Crystal; Theory; Screening parameter μ [Å⁻¹]
tetragonal LiYO2; a fit to the RPA's screening (on r2SCAN's bands); 1.37
protoenstatite (MgSiO3); a fit to the RPA's screening (on r2SCAN's bands); 1.43